Simulation summary

Crystal; Case; Functional; Remark; Initial-state O 1s core-level binding energy shift relative to the O average in the defect-free film [eV]; Initial-state chemical shift of the O 1s XPS binding energy from the same atom's defect-free value [eV]
amorphous InGaZnO4 quenched at 270 K/ps; "O atom (bonded to 1 In, 1 Ga and 1 Zn; 3.45 Å from the defect) at interstitial H (charge -1; as a hydroxyl; nearest metals In at 2.7 Å, In at 2.8 Å, Ga at 3.2 Å, In at 3.5 Å and Zn at 3.5 Å)"; r2SCAN; "not checked against measurements; a learned potential made the glass; it may ionize in a larger cell; metals trap two of the electrons, and in HSE06 such forms are almost never as stable as charge +1; without the cell's charged background, about 0.2 eV higher per unit of positive charge; with the core hole its sign may differ"; 0.16; -0.03